DFT results

## corundum (Al2O3), Ge-for-Al substitution complexed with a N-for-O substitution, net charge 0 e
DFT (r2SCAN) results
remark: such values missed their lab check, which had only other elements
initial-state Al 2p binding-energy shift from the perfect crystal (one atom 2.2 Å from the defect's centre): -0.39 eV
initial-state Al 2p binding-energy shift from the perfect crystal (one atom 2.4 Å from the defect's centre): -0.48 eV
initial-state Al 2p binding-energy shift from the perfect crystal (one atom 2.6 Å from the defect's centre): -0.40 eV
initial-state Al 2p binding-energy shift from the perfect crystal (one atom 3.2 Å from the defect's centre): 0.09 eV

## zinc-blende AlAs (F-43m), As on Al's site, charge 0
DFT (r2SCAN) results
remark: such values missed their lab check, which had only other elements
initial-state Al 2p binding-energy shift from the perfect crystal (mean over 4 atoms 4.0 Å from the defect's centre): 0.01 eV
initial-state Al 2p binding-energy shift from the perfect crystal (mean over 7 atoms 4.1 Å from the defect's centre): 0.00 eV

## Al1 N1, N vacancy complexed with H in an interstitial position, net charge +2 e
DFT (r2SCAN) results
remark: such values missed their lab check, which had only other elements; the H fills the vacancy
initial-state Al 2p binding-energy shift from the perfect crystal (mean over 3 atoms 2.0 Å from the defect's centre): 1.69 eV
initial-state Al 2p binding-energy shift from the perfect crystal (one atom 2.6 Å from the defect's centre): 1.49 eV
initial-state Al 2p binding-energy shift from the perfect crystal (one atom 3.0 Å from the defect's centre): 0.91 eV